In₂GeTe [I-42d] | r2SCAN+rVV10 | lowest Grüneisen coefficient of Brillouin-zone-centre vibrations with frequencies exceeding 50 cm⁻¹: -0.82 | Grüneisen parameter γ of the highest Γ-point mode: 1.23 | pressure coefficient of the highest-frequency Raman mode: 6.67 cm⁻¹ per GPa | dω/dP of the highest-frequency Γ-point mode: 6.67 cm⁻¹ per GPa | highest Γ-point phonon frequency without LO–TO splitting: 247 cm^-1 | B (hydrostatic compression): 45 GPa